DFT results

With PBEsol, we obtain for Si substituting for B in BP [I-4m2] (under +1.5% of biaxial strain in the (001) plane, 1 in 16) (remark: doubtful: it includes the strain energy of another functional's geometry) a substitution energy of 1.87 eV.

With PBE, we obtain for P_C (site 6 of 6) in SnSi5C6 [P3m1, #156] (sublattice concentration 1/24) (remark: doubtful: it includes the strain energy of another functional's geometry) a substitution energy of 1.89 eV.

With PET-OMat-S (machine-learned potential), we obtain for Se_Br in Be2YN2Br [P-6m2, #187] (sublattice concentration 1/4) a substitution energy of 0.72 eV.

With PET-OMat-S+D3(BJ) (machine-learned potential), we obtain for La substituting for Ba in BaSnS2 [P21/c] (1 in 8) a substitution energy of -0.15 eV.

Calculations on W substituting for Nb (3-fold site) in Ta2NbN3 [P3] (1 in 6) with r2SCAN (remark: doubtful: it includes the strain energy of another functional's geometry) yield a substitution energy of 1.93 eV.

With SevenNet-l3i5 (machine-learned potential), we obtain for Sb substituting for Ge (site 2 of 2) in Ge3Si7 [Cm] (1 in 9) a substitution energy of 0.86 eV.

With r2SCAN, we obtain for Cu_Ca (site 1 of 3) in CaZnO2 [P3m1, #156] (sublattice concentration 1/12) a substitution energy of 5.26 eV.

Calculations on V substituting for Ti in HfTiSi2 [R-3m] (1 in 8) with r2SCAN (remark: doubtful: it includes the strain energy of another functional's geometry) yield a substitution energy of 1.06 eV.